Simulation summary

Compound	Space group	Method	Result
Br3ClCs2Hg	No. 71	LDA	frequency of the lowest Γ-point optical mode (negative values denote imaginary frequencies) 32.82 cm-1
Ag2CdGeSe2Te2	No. 42	r2SCAN	frequency of the lowest Γ-point optical mode (negative values denote imaginary frequencies) 22.14 cm-1; Tr(κL)/3 at 300 K 0.739 W/m·K; average lattice thermal conductivity of the isotopically pure crystal at 300 K 0.743 W/m·K
Mo2IrRh	I4/mmm	PBEsol	frequency of the lowest Γ-point optical mode (negative values denote imaginary frequencies) 145.7 cm-1; ρab (phonon-limited, 300 K) 6.559 μΩ-cm; ρph(300 K) along c 6.977 μΩ-cm; electron-phonon coupling parameter 0.349; electron MFP at 300 K 13.28 nm
At6H3LaSc2	No. 8	r2SCAN+D3(BJ)	frequency of the lowest Γ-point optical mode (negative values denote imaginary frequencies) 48.71 cm-1